Simulation summary

InGaZnO₄ (amorphous, low density, 5.53 g/cm³), In atom (bonded to 5 O at 2.03 to 2.29 Å), quenched sample no. 4, free of defects by LAK on r2SCAN geometries (remark: such values missed their lab check, which had only other elements; a learned potential made the glass) -> C_Q (e²qQ/h) of ¹¹⁵In -213 MHz